SG4 predicts that Cu1 Pt9 Sn2 (P4/mmm) has a density of states within about 0.4 eV of the Fermi level of 0.767 states/eV per atom.
optB88-vdW predicts that a niobium substitutional on titanium in C15 TiCo2 (1 in 8) has a density of states within about 0.4 eV of the Fermi level of 1.436 states/eV per atom.
r²SCAN+SOC predicts that Ag1 Au3 La2 (Fmmm) has a density of states within about 0.4 eV of the Fermi level of 0.697 states/eV per atom.
DFT-r2SCAN predicts that a zinc substitutional on copper in Cu1 Hf1 Sn1 (P31m) (1 in 9) has a density of states within about 0.4 eV of the Fermi level of 0.426 states/eV per atom.
MS0 gives a neutral niobium vacancy in B4 Fe1 Nb1 (P6/mmm) (24-atom cell) a density of states within about 0.4 eV of the Fermi level of 0.382 states/eV per atom.
DFT-PBEsol gives a neutral In-on-Au antisite (4-fold site) in Ca2Au3InAl4 (P-4m2) (30-atom cell) a density of states within about 0.4 eV of the Fermi level of 0.406 states/eV per atom.
r²SCAN+D3(BJ) predicts that a neutral selenium vacancy (next to 2 Ni and 1 Rh) in Ni3 Rh1 Se8 (P-3m1) (36-atom cell) has a density of states within about 0.4 eV of the Fermi level of 0.375 states/eV per atom.
DFT-HSE06 gives a germanium substitutional on arsenic (site 2 of 2) in As3 Cs2 Mo3 (P-6m2) (1 in 12) a density of states within about 0.4 eV of the Fermi level of 0.305 states/eV per atom.
HISS predicts that Pb substituting for W (12-fold site) in W (Pm-3n) (1 in 32) has a density of states within about 0.4 eV of the Fermi level of 0.381 states/eV per atom.
DFT-HSE06 gives a neutral Ge vacancy in Nb5Ge (Cmmm) (24-atom cell) a density of states within about 0.4 eV of the Fermi level of 0.664 states/eV per atom.
DFT-HSE06 gives a neutral calcium vacancy in Ca1 La2 Pd2 (P4/mbm) (30-atom cell) a density of states within about 0.4 eV of the Fermi level of 0.674 states/eV per atom.
HISS gives a neutral palladium vacancy (next to 6 Ni and 6 Pd) in Ni2 Pd3 (C2/c) (30-atom cell) (remark: doubtful: the cells may be in different spin or electronic states, so their differences needn't come from the stated change) a density of states within about 0.4 eV of the Fermi level of 0.314 states/eV per atom, a spin polarisation near the Fermi level of -34.72 %, a net spin moment of the cell of 15.11 μB and a largest spin moment on one atom of 1.647 μB.
rVV10 gives B2 Os1 Pu1 (Pnma) a density of states within about 0.4 eV of the Fermi level of 1.267 states/eV per atom, a spin polarisation near the Fermi level of 77.66 % and a largest spin moment on one atom of 4.037 μB.
DFT-PBEsol predicts that Au1 Fe1 Sb4 (P21/c) has a density of states within about 0.4 eV of the Fermi level of 0.629 states/eV per atom.
vdW-DF-cx predicts that a neutral strontium vacancy (site 2 of 2) in O9 Sr3 Ta2 Ti1 (P-3m1) (30-atom cell) has a density of states within about 0.4 eV of the Fermi level of 0.204 states/eV per atom.
DFT (LDA) predicts that Ag substituting for Sc in Sc2C (P-3m1) (12.5% Ag) has a density of states within about 0.4 eV of the Fermi level of 0.615 states/eV per atom.